Simulation summary

1. MnLuSiO$_{5}$ (C2/c): DFT-r2SCAN net spin moment 0.0 μB/atom
2. Rh$_{2}$SbTe$_{6}$ (R-3): r2SCAN+rVV10 net spin moment 0.0 μB/atom
3. Sc3InSe4 (Pmm2): r2SCAN+rVV10 volume per atom 23 A^3/atom
4. Mn$_{3}$Y$_{2}$Si (R-3m): DFT-r2SCAN volume per atom 19 A^3/atom
5. In$_{2}$ZnS$_{4}$ (I-4): DFT-r2SCAN shear modulus G 21 GPa, tensile modulus 53 GPa
6. Sc$_{2}$Ba$_{3}$P$_{4}$ (R-3m): DFT-r2SCAN volume per atom 34 A^3/atom
7. Pb$_{2}$FeSb (C2/m): r2SCAN+rVV10 volume per atom 27 A^3/atom
8. CaZnSiP2Te (R3m): DFT-r2SCAN ΔE$_{f}$ -0.5 eV/atom